Calculated properties

## Ga4Al4P7As [R3m, rhombohedral], Si_Al defect (site 4 of 4), 1-in-12 replacement
DFT (PBEsol) results
remark: doubtful
net spin moment of the cell: 0.263 μB
largest spin moment on one atom: 0.027 μB

## L12 FePd3, Au_Pd defect, 1-in-24 replacement
DFT-LDA results
remark: doubtful
net spin moment of the cell: 32.45 μB